r2SCAN+rVV10 gives HfCr2AlC2 (P63/mmc, No. 194) a magnetic moment of 0.7 μB/atom.
LDA predicts that manganese aluminum (P4/mmm, No. 123) (-2.25% uniaxial deformation along [001], cell otherwise fixed) has a magnetic moment of 1.0 μB/atom.
When unstrained Co0.25Ni0.75 (alloy, fcc, Fm-3m) is measured, the saturation moment per atom is 0.876 μB (298 K). optB88-vdW predicts that CoNi3 (I4/mmm, No. 139) (same cell size and shape as PtNi3) has a magnetic moment of 0.9 μB/atom.
revTPSS gives Hf4MnFe3 (P4/mmm, No. 123) a magnetic moment of 0.0 μB/atom.
PBEsol gives Mn7Cr (I4/mmm) a magnetic moment of 0.7 μB/atom.
HISS gives URh2Ge2 (I4/mmm, No. 139) a magnetic moment of 0.0 μB/atom.
LDA+U predicts that Rb2MgMnF6 (P4/mmm, No. 123) ((001) in-plane biaxial strain of +0.5%) (remark: not the ground state) has a magnetic moment of 0.5 μB/atom.
PBEsol gives IrCo2GeSi2 (Amm2, No. 38) a magnetic moment of 0.1 μB/atom.
mTASK gives FeGaI6 (Cm, No. 8) (under an applied pressure of 1 GPa) a magnetic moment of 0.6 μB/atom.
PBEsol predicts that Ca2MnS3 (P-3m1, No. 164) (same cell size and shape as Ca2MgS3) has a magnetic moment of 0.8 μB/atom.
HSE03 gives FeCoNi3 (Imm2, No. 44) a magnetic moment of 1.4 μB/atom.
r2SCANh predicts that TiVF6 (I4/mmm, No. 139) (same cell size and shape as ZrVF6) has a magnetic moment of 0.0 μB/atom.
WC gives CrIr3 (Pm-3m, No. 221) (uniaxially strained by +1.5% along [111]) a magnetic moment of 0.3 μB/atom.
r2SCAN predicts that Sr2LaFe3O9 (P-3m1, No. 164) has a magnetic moment of 0.8 μB/atom.
OFR2 gives Cu3Au-type Ni3In (shear strain of +1.5% between the [001] and [110] directions) a magnetic moment of 0.2 μB/atom.
r2SCAN predicts that gamma′-TiCo3 (uniaxially strained by +2.4% along [111]) (remark: doubtful) has a magnetic moment of 0.7 μB/atom.